Computed values

hexagonal strontium fluoride in #189 was studied in DFT (r2SCAN), where its electron density of states mass equals 0.60 m_e, its effective density of conduction states at 300 K equals 1.2e+19 per cm³, its distance to the next conduction band equals 1.21 eV, its hole mass equals 5.5 m_e, its hole density of states mass equals 17 m_e and its effective density of valence states at 300 K equals 1.8e+21 per cm³.
Cu3V2O9(O2) in C2/m was studied in DFT (r2SCAN), where its electron density of states mass equals 4.5 m_e, its effective density of conduction states at 300 K equals 2.4e+20 per cm³, its distance to the next conduction band of its spin equals 0.00 eV, its distance to the conduction bottom of the other spin equals 0.01 eV, its hole mass equals 4.8 m_e and its hole density of states mass equals 5.9 m_e.